Simulation summary

AsBa2Mn2Ni2Sb3 (space group C2, no. 5); DFT-PBEsol; cell volume per atom: 22.5 Å^3/atom